Computed values

Compound	System	Theory	Remark	Result
reaction Ru(C2H5)Cp(CO)2* → RuCp(CO)2* + C2H5* on Ru(10-15) precovered with 8.9 CO per nm²	periodic surface cell of 1.69 square nanometres	rev-vdW-DF2	this method missed its lab check on clean surfaces' barriers; the barrier may be far too high, as the path may not begin at the reactant's lowest pose; any barrier to entering the layer is left out	apparent activation barrier, referenced to the gas-phase reactant -1.35 eV
dissociation of adsorbed Ir(CH2CHCH2)(CO)3 to adsorbed Ir(CO)3 and CH2CHCH2 on the Ir(111) surface with CO preadsorbed at a coverage of 5.6 nm⁻²	periodic surface cell of 1.61 square nanometres	optB88-vdW//rev-vdW-DF2	the same calculation in rev-vdW-DF2 missed its lab check on clean surfaces' barriers; the barrier may be far too high, as the path may not begin at the reactant's lowest pose	apparent activation barrier, referenced to the gas-phase reactant -2.03 eV; difference in gas-referenced transition-state energy between the covered and clean surfaces (covered − clean) 1.12 eV
loss of N(CH3)2 from Al(N(CH3)2)2(EtCp)* to give Al(N(CH3)2)(EtCp)* and N(CH3)2* on the Al termination of NiAl(100)	-	optB88-vdW//rev-vdW-DF2	the same calculation in rev-vdW-DF2 missed its lab check	apparent activation barrier, referenced to the gas-phase reactant -3.52 eV
the reaction Ni(CH2CHCH2)(Cp)* → Ni(cyclo[CCHCHCHCH])(CH2CHCH2)* + H* on Ni-terminated δ-Ni2Si(100) (axes b < a < c) precovered with 2.9 N(CH3)2 per nm²	1.05 nm² cell	rev-vdW-DF2	this method missed its lab check on clean surfaces' barriers; the layer rearranges into a higher form than its reference, and a lower one may exist	apparent activation barrier, referenced to the gas-phase reactant -0.40 eV
bond-breaking step MoO2Cl2* → MoO2Cl* + chlorine adatom on molybdenum (110) with a preadsorbed CO density of 7.1 nm⁻²	periodic surface cell of 1.12 square nanometres	optB88-vdW//rev-vdW-DF2	the same calculation in rev-vdW-DF2 missed its lab check on clean surfaces' barriers	apparent activation barrier, referenced to the gas-phase reactant -3.75 eV; difference in gas-referenced transition-state energy between the covered and clean surfaces (covered − clean) 0.72 eV
reaction Rh(EtCp)(cod)* → Rh(cod)* + (EtCp)* on Rh(100)	cod: 1,5-cyclooctadiene	rev-vdW-DF2	this method missed its lab check; only an estimate, as no saddle converged	apparent activation barrier, referenced to the gas-phase reactant -1.59 eV
reaction CoCp(CO)2* → Co(CO)2* + (Cp)* on Co/Si-terminated CoSi(100) precovered with 1.9 (Cp) per nm²	periodic surface cell of 1.56 square nanometres	RPBE//rev-vdW-DF2	the barrier may be far too high, as the path may not begin at the reactant's lowest pose	apparent activation barrier, referenced to the gas-phase reactant 0.84 eV
the reaction TiCl4* → TiCl3* + Cl* on Si-terminated C54-TiSi2(111) precovered with 17.6 H per nm²	1.36 nm² cell	optB88-vdW//rev-vdW-DF2	the same calculation in rev-vdW-DF2 missed its lab check on clean surfaces' barriers; the layer has a lower arrangement that the search missed; the barrier may be too high, as the path starts above the reactants' lowest state; the surface itself rearranges; the search may have missed a lower arrangement of the layer; may include a further rebuilding of the surface	apparent activation barrier, referenced to the gas-phase reactant 0.26 eV
elementary step Si3H8* → SiH3SiH2* + SiH3* on the Si-terminated tetragonal WSi2(112) slab bearing 8.0 Cl per nm²	periodic surface cell of 1.24 square nanometres	rev-vdW-DF2	this method missed its lab check on clean surfaces' barriers; the layer has a lower arrangement that the search missed; the surface itself rearranges; counts from the reactant's rearranged layer; the top may be too high, as its layer is in a higher form than the reactant's; may include a further rebuilding of the surface	apparent activation barrier, referenced to the gas-phase reactant 1.61 eV; difference in gas-referenced transition-state energy between the covered and clean surfaces (covered − clean) 1.65 eV